Computed values

Formula  Theory  Remark  Result
gas-phase reaction InMe2Et → InMe2 + Et  PBE0-D3(BJ)  not checked against measurements  enthalpy of bond dissociation at 298 K 231.0 kJ/mol; reaction entropy at a temperature of 298 K and a pressure of 1 bar 167 J/(mol K)
the gas-phase reaction Be(OH)2 → Be(OH) + OH  r²SCAN-D4//PBE0-D3(BJ)  not checked against measurements  enthalpy of bond dissociation at 298 K 552.6 kJ/mol
gas-phase reaction GaCpCl2 → GaCpCl + Cl  r²SCAN-D4//PBE0-D3(BJ)  not checked against measurements  enthalpy of bond dissociation at 298 K 405.9 kJ/mol
gas-phase reaction GeCl3(OH) → GeCl2(OH) + Cl  PBE0-D3(BJ)  -  enthalpy of bond dissociation at 298 K 371.7 kJ/mol; reaction entropy at a temperature of 298 K and a pressure of 1 bar 142 J/(mol K)